{"compound": "Re_5 adsorbed on pristine rutile TiO2(110)", "system": "most favorable stacked or standing-up configuration", "method": "r2SCAN+rVV10", "remark": "depends on the slab's thickness", "closest Re···Re contact within the cluster [Å]": 2.36, "min. distance to a surface oxygen atom [Å]": 2.03, "qB(cluster) [e]": 2.23, "total Hirshfeld spin moment of the cluster [Bohr magnetons]": 1.0, "adhesion energy relative to the free cluster frozen in its supported geometry (positive = bound) [eV]": 9.81}
{"compound": "monoclinic ZrO2, space group P21/c, doped with holmium (6.25% of cation sites) and containing 1.56% compensating oxygen vacancies", "system": "fully relaxed, single Zr30Ho2O63 SQS", "method": "DFT-PBEsol", "remark": "not checked against measurements", "pseudocubic lattice parameter, shortest axis [Å]": 5.162, "intermediate axis length of the pseudocubic unit cell [Å]": 5.215, "largest of the three pseudocubic cell lengths [Å]": 5.320}